normal spinel magnesium aluminum oxide, substitutional Ca on the Al site, chemical potentials referenced to the elemental phases by r²SCAN with HSE06 band edges (remark: not converged with the cell's size; not checked against measurements) -> formation energy with Fermi level in mid gap 2.61 eV, most stable charge with Fermi level in mid gap -1 e
breaking of the boron–oxygen bond of B(OH)2–OSi(OH)3, a molecular model of borosilicate glass, by the F⁻ anion in water, 1 extra explicit H2O, etchant concentration 1 mol/L, stepwise via adduct by LC-ωPBE-D3(BJ)/SMD//B3LYP-D4 (remark: this method missed its lab check; with so few waters the separated reactants lie too high, so the etchant seems too reactive) -> Gibbs energy of the reactant complex relative to the separated reactants (25 °C) -26.4 kJ/mol, Gibbs energy of the first transition state relative to the separated reactants (B-F forms, 25 °C) 10.2 kJ/mol, Gibbs energy of the intermediate relative to the separated reactants (adduct, 25 °C) -30.2 kJ/mol, Gibbs energy of the second transition state relative to the separated reactants (B-O breaks, 25 °C) 54.1 kJ/mol, Gibbs energy of the product complex relative to the separated reactants (25 °C) -25.3 kJ/mol
cubic cobalt disilicide (Fm-3m, no. 225), vacancy-assisted Ir migration, occupying the Co lattice site, associated with a missing Co atom by r2SCAN meta-GGA -> Bader charge of Ir (in the lowest state) -2.56 e, magnetic moment of Ir (in the lowest state) 0 μB, relaxation volume (in the lowest state) 4.1 Å³, shortest Ir-Si distance (in the lowest state) 2.39 Å
IrSi (Pnma), Zn migration by the vacancy mechanism, on Si's site, paired with a vacancy of Si, axes b < a < c by r2SCAN meta-GGA (remark: this method missed its lab check) -> activation energy of diffusion at a fixed vacancy concentration 0.77 eV
AlAs(110) slab, otherwise clean, reaction AsH3(g) + Cl* → AsH2* + HCl(g) (exchange with a surface group; the molecule's H atom bonds to the surface group's Cl atom, and the rest of the molecule stays on the surface) at a surface Al atom, one As neighbour carrying H, 1.36 nm² slab cell by transition-state theory on RPBE//r²SCAN+rVV10 (remark: not checked against measurements; the barrier may be largely the molecule's release from another site; the products lie above the transition state; the saddle may be that of another motion) -> log10 of the rate of crossing the barrier in s⁻¹ (from the gas at 1 Torr, per free site, 400 °C) -7.8, log10 of the rate of crossing the barrier in s⁻¹ (from the gas at 1 Torr, per free site, 550 °C) -5.8, log10 of the rate of crossing the barrier in s⁻¹ (from the gas at 1 Torr, per free site, 700 °C) -4.5, log10 of the rate constant of crossing the barrier in s⁻¹ (from the adsorbed state, 400 °C) 0.4, log10 of the rate constant of crossing the barrier in s⁻¹ (from the adsorbed state, 550 °C) 2.7, log10 of the rate constant of crossing the barrier in s⁻¹ (from the adsorbed state, 700 °C) 4.2
corundum (aluminium oxide), substitutional Ru on the Al site, spin-1 center in the +1 charge state, symmetry close to C1 by DD-PBE0 on HSE06 geometries -> net spin on all the Al atoms 0.02 electrons, net spin on all the O atoms 0.38 electrons, net spin on all the Ru atoms 1.60 electrons
cubic elemental silicon (Fd-3m, no. 227), cleavage fracture on a (111) plane decorated with Ge_Si substitutional defects, germanium sheet of 7.8 atoms per nm², i.e. 1 per primitive 1×1 cell, uncharged cell, split between atomic planes separated by 2.36 Å, surface then relaxed with the germanium on it by r2SCAN meta-GGA -> Bader charge of Ge -0.37 e, shortest Ge-Si distance 2.347 Å, height of Ge above the outermost host atom 0.76 Å, magnetic moment of Ge 0.31 μB
the reaction SiF4* → SiF3* + F* on Si-terminated PtSi(011) (axes b < a < c) precovered with 10.1 Si per nm², 1.58 nm² cell by RPBE//rev-vdW-DF2 (remark: the reactant is unbound in this method, so this means little) -> activation barrier from the adsorbed reactant 1.05 eV
a free-standing (101) film of 6 cation layers cut from anatase (I41/amd) TiO2, 2×1 cell, bare, doped with 1 Si for Ti per 39 Å² cell, dopants in the middle layers by r²SCAN on r²SCAN+rVV10 geometries (remark: not checked against measurements) -> solution energy (taking up α-cristobalite and giving off rutile TiO2) 1.042 eV per Si, magnitude of the change on doping in the vacuum-level step 0.03 eV
palladium cluster (n = 6) on a monolayer MoTe2 support, no reaction with the surface by r²SCAN+rVV10 (remark: this method missed its lab check) -> energy of the heaped or upright form less the flat-lying form 0.00 eV
Y-substituted wurtzite AlN (8.33% cation-site substitution), (0001) film, equibiaxial strain -1%, one SQS realization (Al44Y4N48), lowest unconstrained path found for polarization switching in 48 f.u. by r²SCAN+rVV10 -> volume per cation site (at the transition state) 22.00 Å³, c/a ratio (at the transition state) 1.650, calculated band gap (at the transition state) 3.82 eV
a-In-Zn-O (cation ratio In:Zn = 5:1), O atom (bonded to 4 In at 2.13 to 2.23 Å), undefected host, quenched structure no. 5 by LAK on r²SCAN geometries (remark: such values missed their lab check; a learned potential made the glass) -> quadrupole coupling C_Q of ¹⁷O 1.94 MHz
amorphous SiO2 between TiN(001) electrodes with 1.7 more O per nm², O vacancy (1.9 Å into the amorphous SiO2 from the electrode's outer plane; nearest its centre are Si at 1.2 Å, Ti at 1.9 Å and O at 2.4 Å) in a stack by PBEsol on r²SCAN geometries (remark: atoms' shifts narrowly missed their lab check; one small model of the interface) -> initial-state Si 2p binding-energy shift caused by the defect (one atom 3.7 Å from the defect's centre) -0.07 eV, initial-state Ti 2p binding-energy shift caused by the defect (one atom 3.8 Å from the defect's centre) 0.02 eV, initial-state Si 2p binding-energy shift caused by the defect (one atom 3.8 Å from the defect's centre) -0.15 eV
bare Mo(110), band of the Si-H stretch of SiH bonded to four Mo (one mode per cell) at the reacting site before the step SiH2* → SiH* + H* (earlier: SiH4 dissociates at its bond to H, then the fragment gives H to the face), 1.1 nm² cell by DFT (PBEsol) (remark: not checked against measurements) -> infrared intensity (per cell, field normal to the surface) 28 km/mol
HfN (Fm-3m), free-standing 0.9 nm thick (100) film, 4 atomic layers, 300 K, current along [011] by PBEsol + non-self-consistent spin-orbit coupling on rescaled r²SCAN geometries (remark: not checked against measurements) -> ballistic conductance per width 12.0 G₀/nm, ballistic conductance per cross-sectional area 1.04 ×10¹⁵ S/m², ratio to the bulk's ballistic conductance per area 0.903, ratio to the bulk's conductivity (at the same constant relaxation time) 0.736
acetylacetonate release AlH2(acac)* → AlH2* + acac* on iridium (111), acac: acetylacetonate by r²SCAN+rVV10//rev-vdW-DF2 (remark: the same calculation in rev-vdW-DF2 missed its lab check; the barrier may be far too high, as the path may not begin at the reactant's lowest pose) -> energy of the transition state relative to the gas-phase reactant -2.07 eV